Calculated properties

When the complex formed by an aluminum-on-zirconium substitution and a tungsten-on-hafnium substitution (Al(Zr)–W(Hf)) in ordered Hf₀.₅Zr₀.₅O₂ [Pc] (polar orthorhombic phase, Hf and Zr in alternate (001) planes, charge -2, spin 3/2, about C1 symmetry, nucleus: W with 6 O at 2.08 to 2.24 Å, part of the defect and with the most spin) is calculated with DD-PBE0 on HSE06 geometries (remark: transition-metal guests' couplings missed their lab check; much of the isotropic part may be the PAW potential's error; the PAW potential made test molecules' isotropic parts too large; the orbital term is left out, and may be large; the isotropic part lacks core polarization), the ¹⁸³W Fermi contact coupling a_iso is -154 MHz.